Simulation summary

TaRu3C [Pm-3m] was studied in r2SCAN, where its volume equals 13.1 Å³ per atom.